Within DFT-r2SCAN, ZrThF₈ (P2₁/c) is found to have a per-atom electron population of the occupied F(2p) states of 5.5 and an occupied F 2p band centre relative to the VBM of -1.63 eV.

VAuI₆ (C2/m) was studied in r2SCAN+U+rVV10, where its per-atom electron population of the occupied Au(5d) states equals 9.4, its occupied Au 5d band center relative to the Fermi level equals -4.68 eV, its per-atom electron population of the occupied V(3d) states equals 3.6, its occupied V 3d band center relative to the Fermi level equals -2.12 eV, its per-atom electron population of the occupied I(5p) states equals 5.2 and its occupied I 5p band center relative to the Fermi level equals -2.40 eV.

Within r2SCAN+rVV10, ZnTl₂GeSe₄ (I4̄2m) is found to have a per-atom electron population of the occupied Tl(6s) states of 1.8, an occupied Tl 6s band centre relative to the VBM of -4.62 eV, a per-atom electron population of the occupied Tl(6p) states of 1.1, a per-atom electron population of the occupied Zn(3d) states of 10, an occupied Zn 3d band centre relative to the VBM of -6.63 eV and a per-atom electron population of the occupied Ge(4s) states of 1.3.

LiHgGaF6 (P-31c) was studied in DFT-r2SCAN, where its per-atom electron population of the occupied Hg(5d) states equals 9.9, its occupied Hg 5d band centre relative to the VBM equals -3.22 eV, its per-atom electron population of the occupied Ga(4s) states equals 0.4, its occupied Ga 4s band centre relative to the VBM equals -5.61 eV, its per-atom electron population of the occupied Ga(4p) states equals 0.5 and its occupied Ga 4p band centre relative to the VBM equals -3.52 eV.

Ni₂La₂GeSi (P4mm) was studied in DFT-r2SCAN, where its per-atom electron population of the occupied Ge(4s) states equals 1.4, its occupied Ge 4s band center relative to the Fermi level equals -8.84 eV, its per-atom electron population of the occupied Ge(4p) states equals 3.0, its occupied Ge 4p band center relative to the Fermi level equals -2.77 eV, its per-atom electron population of the occupied Si(3p) states equals 3.0 and its occupied Si 3p band center relative to the Fermi level equals -2.89 eV.

Within DFT-r2SCAN, TmRhSn (P-62m) is found to have a per-atom electron population of the occupied Sn(5p) states of 2.8 and an occupied Sn 5p band center relative to the Fermi level of -2.91 eV.

Within DFT-r2SCAN, Sn₂Pd₆Ge (P6̄2m) is found to have a per-atom electron population of the occupied Ge(4s) states of 1.4, an occupied Ge 4s band center relative to the Fermi level of -9.47 eV, a per-atom electron population of the occupied Ge(4p) states of 2.7 and an occupied Ge 4p band center relative to the Fermi level of -4.38 eV.

Within DFT-r2SCAN, PbZnCa (P6₃/mmc) is found to have a per-atom electron population of the occupied Zn(3d) states of 10, an occupied Zn 3d band center relative to the Fermi level of -8.01 eV, a per-atom electron population of the occupied Pb(6s) states of 1.8, an occupied Pb 6s band center relative to the Fermi level of -9.32 eV, a per-atom electron population of the occupied Pb(6p) states of 4.3 and an occupied Pb 6p band center relative to the Fermi level of -2.43 eV.

Within DFT-r2SCAN, AmAl₃EuO₇ (Cmm2) is found to have a per-atom electron population of the occupied Am(6d) states of 1.0, an occupied Am 6d band center relative to the Fermi level of -5.34 eV, a per-atom electron population of the occupied Am(5f) states of 6.4, an occupied Am 5f band center relative to the Fermi level of -0.80 eV, a per-atom electron population of the occupied O(2p) states of 5.1 and an occupied O 2p band center relative to the Fermi level of -5.13 eV.

Within DFT-r2SCAN, Ga₃Ir₄La₂Sb (P4̄m2) is found to have a per-atom electron population of the occupied La(5d) states of 2.0, an occupied La 5d band center relative to the Fermi level of -2.88 eV, a per-atom electron population of the occupied La(4f) states of 0.2, an occupied La 4f band center relative to the Fermi level of -1.84 eV, a per-atom electron population of the occupied Ir(5d) states of 8.1 and an occupied Ir 5d band center relative to the Fermi level of -2.61 eV.

Ga₃Ru₄Mo (I4/mmm) was studied in DFT-r2SCAN, where its per-atom electron population of the occupied Ga(4p) states equals 2.1 and its occupied Ga 4p band center relative to the Fermi level equals -4.05 eV.

Within DFT-r2SCAN, AlPd₆V (P4/mmm) is found to have a per-atom electron population of the occupied V(3d) states of 3.6, an occupied V 3d band center relative to the Fermi level of -1.99 eV, a per-atom electron population of the occupied Pd(4d) states of 9.3, an occupied Pd 4d band center relative to the Fermi level of -3.02 eV, a per-atom electron population of the occupied Al(3p) states of 1.9 and an occupied Al 3p band center relative to the Fermi level of -4.05 eV.

Eu₅O₁₀Se₂I₃ (C2/m) was studied in DFT-r2SCAN, where its per-atom electron population of the occupied I(5p) states equals 5.3, its occupied I 5p band center relative to the Fermi level equals -1.26 eV, its per-atom electron population of the occupied O(2p) states equals 4.8 and its occupied O 2p band center relative to the Fermi level equals -3.16 eV.

Within DFT-r2SCAN, orthorhombic antiperovskite Ca₃SiO (Pnma) is found to have a per-atom electron population of the occupied Si(3p) states of 4.4, an occupied Si 3p band centre relative to the VBM of -1.46 eV, a per-atom electron population of the occupied O(2p) states of 5.4 and an occupied O 2p band centre relative to the VBM of -4.95 eV.

SnFe₃Ge₂ (P6/mmm) was studied in DFT-r2SCAN, where its per-atom electron population of the occupied Ge(4s) states equals 1.5, its occupied Ge 4s band center relative to the Fermi level equals -9.31 eV, its per-atom electron population of the occupied Ge(4p) states equals 2.9 and its occupied Ge 4p band center relative to the Fermi level equals -3.98 eV.

SnGe₂Te₂Se (Cmc2₁) was studied in r2SCAN+rVV10, where its per-atom electron population of the occupied Sn(5s) states equals 1.9, its occupied Sn 5s band centre relative to the VBM equals -6.14 eV, its per-atom electron population of the occupied Sn(5p) states equals 1.9, its per-atom electron population of the occupied Ge(4s) states equals 1.9, its occupied Ge 4s band centre relative to the VBM equals -7.17 eV and its per-atom electron population of the occupied Ge(4p) states equals 2.1.

LiV₂F₁₀·2H₂O (P1) was studied in r2SCAN+U+rVV10, where its per-atom electron population of the occupied F(2p) states equals 5.5 and its occupied F 2p band centre relative to the VBM equals -4.53 eV.

Within DFT-r2SCAN, Sc3Ru3SiAs2 (P-62m) is found to have a per-atom electron population of the occupied Sc(3d) states of 1.9, an occupied Sc 3d band center relative to the Fermi level of -2.74 eV, a per-atom electron population of the occupied Ru(4d) states of 7.5, an occupied Ru 4d band center relative to the Fermi level of -2.55 eV, a per-atom electron population of the occupied Si(3p) states of 2.8 and an occupied Si 3p band center relative to the Fermi level of -4.16 eV.

KTl3Mn2Cl9 (P-3m1) was studied in r2SCAN+U+rVV10, where its per-atom electron population of the occupied K(3p) states equals 6.0, its occupied K 3p band center relative to the Fermi level equals -12.33 eV, its per-atom electron population of the occupied Tl(6s) states equals 2.0, its occupied Tl 6s band center relative to the Fermi level equals -3.71 eV, its per-atom electron population of the occupied Tl(6p) states equals 0.7 and its per-atom electron population of the occupied Mn(3d) states equals 5.1.

Within r2SCAN+rVV10, MoSe2 (P-6m2) is found to have a per-atom electron population of the occupied Mo(4d) states of 5.2, an occupied Mo 4d band centre relative to the VBM of -2.75 eV, a per-atom electron population of the occupied Se(4p) states of 4.2 and an occupied Se 4p band centre relative to the VBM of -3.25 eV.

C8H16CuN8Pt (P-1) was studied in r2SCAN+rVV10, where its per-atom electron population of the occupied N(2p) states equals 3.8, its occupied N 2p band centre relative to the VBM equals -4.90 eV, its per-atom electron population of the occupied H(1s) states equals 0.6 and its occupied H 1s band centre relative to the VBM equals -6.55 eV.

Within DFT-r2SCAN, Nb₃Ho₂Ge₄ (Pnma) is found to have a per-atom electron population of the occupied Ge(4p) states of 2.9 and an occupied Ge 4p band center relative to the Fermi level of -2.97 eV.

La8Ru3Ir2 (C2/m) was studied in DFT-r2SCAN, where its per-atom electron population of the occupied La(5d) states equals 2.1, its occupied La 5d band center relative to the Fermi level equals -1.96 eV, its per-atom electron population of the occupied La(4f) states equals 0.2, its occupied La 4f band center relative to the Fermi level equals -1.78 eV, its per-atom electron population of the occupied Ru(4d) states equals 7.5 and its occupied Ru 4d band center relative to the Fermi level equals -1.76 eV.

Na2LiAlH6 (Fm-3m) was studied in DFT-r2SCAN, where its per-atom electron population of the occupied Al(3p) states equals 2.2, its occupied Al 3p band centre relative to the VBM equals -3.53 eV, its per-atom electron population of the occupied H(1s) states equals 1.4 and its occupied H 1s band centre relative to the VBM equals -2.78 eV.